Simulation summary

crystal  functional  remark  result
2D heterostructure lead iodide/WSTe  r²SCAN+rVV10 with HSE06 band edges  -  conduction band offset ΔE_c (positive if lower in WSTe) -1.28 eV
2D heterostructure PtSeTe/palladium diselenide  r²SCAN+rVV10 with HSE06 band edges  -  conduction band offset ΔE_c (positive if lower in PdSe2) -0.0918 eV
2D heterostructure phosphorene/tungsten disulfide  r²SCAN+rVV10 with HSE06 band edges  -  conduction band offset ΔE_c (positive if lower in WS2) -0.0174 eV
2D heterostructure tungsten diselenide/tin disulfide  r²SCAN+rVV10 with HSE06 band edges  -  conduction band offset ΔE_c (positive if lower in SnS2) 1.35 eV
PtS2 on MoSTe  r²SCAN+rVV10 with HSE06 band edges  -  conduction band offset ΔE_c (positive if lower in MoSTe) -0.857 eV
2D heterostructure MoxW1−xS2 (x = 0.5)/PbFI  r²SCAN+rVV10 with HSE06 band edges  -  conduction band offset ΔE_c (positive if lower in PbFI) 0.173 eV
2D heterostructure HfSeS/MoTeS  r²SCAN+rVV10 with HSE06 band edges  -  conduction band offset ΔE_c (positive if lower in MoTeS) 0.0164 eV
2D heterostructure calcium iodide/zirconium trisulfide  r²SCAN+rVV10 with HSE06 band edges  -  conduction band offset ΔE_c (positive if lower in ZrS3) 2.18 eV
2D heterostructure WTeSe/gallium(II) sulfide  r²SCAN+rVV10 with HSE06 band edges  -  conduction band offset ΔE_c (positive if lower in GaS) -0.373 eV
2D heterostructure ZrSeS/platinum ditelluride  r²SCAN+rVV10 with HSE06 band edges  unreliable, as it has next to no gap  conduction band offset ΔE_c (positive if lower in PtTe2) -0.662 eV
Bi2Te3 on HfNBr  r²SCAN+rVV10 with HSE06 band edges  -  conduction band offset ΔE_c (positive if lower in HfNBr) -0.956 eV
GaS on WSi2N4  r²SCAN+rVV10 with HSE06 band edges  -  conduction band offset ΔE_c (positive if lower in WSi2N4) -0.559 eV